Q: What does HSE06 give for MoNi6Zn (space group P4/mmm)?
A: The heat of formation is 0.0 eV atom⁻¹.

Q: What does r2SCAN give for orthorhombic ordered Ga₀.₇₅Al₀.₂₅Sb₀.₅As₀.₅ (space group Fmm2)?
A: The heat of formation is -0.3 eV atom⁻¹.

Task: estimate the r2SCAN+D3(BJ) result for tetragonal ordered Ti₂Sn₀.₅Ge₀.₅AsTe₂ (space group I4̄2m).
Answer: heat of formation -0.6 eV atom⁻¹

Task: estimate the r2SCAN+D3(BJ) result for rhombohedral Hf₂TiSe₆ (space group R3̄).
Answer: heat of formation -1.5 eV atom⁻¹

Q: What does LDA give for tetragonal Zr₄ZnGa (space group I422) (remark: doubtful: it includes the strain energy of another functional's geometry)?
A: The heat of formation is -0.3 eV atom⁻¹.

Q: What does PET-OMat-S (machine-learned potential) give for tetragonal Ta₄Cr₃RuN₄ (space group I4mm)?
A: The heat of formation is -0.7 eV atom⁻¹.

Q: What does MS2 give for tetragonal CsCaBN₂ (space group I4̄m2) (remark: doubtful: it includes the strain energy of another functional's geometry)?
A: The heat of formation is -0.4 eV atom⁻¹.

Q: What does r2SCAN give for hexagonal Ti₆InGe (space group P6̄m2)?
A: The heat of formation is -0.3 eV atom⁻¹.

Q: What does HSE06 give for Ag5Pt (space group Cmmm)?
A: The heat of formation is 0.0 eV atom⁻¹.

Task: estimate the r2SCAN+rVV10 result for rhombohedral Mo₂TiTe₆ (space group R3̄).
Answer: heat of formation -0.3 eV atom⁻¹

Q: What does WC give for orthorhombic Ti₃Ru₄Cu (space group Pmmm) (remark: doubtful: it includes the strain energy of another functional's geometry)?
A: The heat of formation is -0.5 eV atom⁻¹.

Task: estimate the PET-OMat-S (machine-learned potential) result for Li2Ca2AsP (space group P-4m2).
Answer: heat of formation -1.0 eV atom⁻¹

Q: What does r2SCAN+rVV10 give for trigonal BaCdO₂ (space group P3₁21)?
A: The heat of formation is -2.0 eV atom⁻¹.

Q: What does SevenNet-0 (machine-learned potential) give for Y2InSbTe6 (space group Cm) (remark: doubtful: it includes the strain energy of another functional's geometry)?
A: The heat of formation is -0.8 eV atom⁻¹.

Task: estimate the r2SCAN result for tetragonal BeO (space group I4/m).
Answer: heat of formation -2.9 eV atom⁻¹
When BeO (P63mc) is measured, the formation enthalpy is -144 kcal/mol (291 K).

Task: estimate the PET-OMAD-S (machine-learned potential) result for monoclinic AuAlS₂ (space group C2).
Answer: heat of formation -0.6 eV atom⁻¹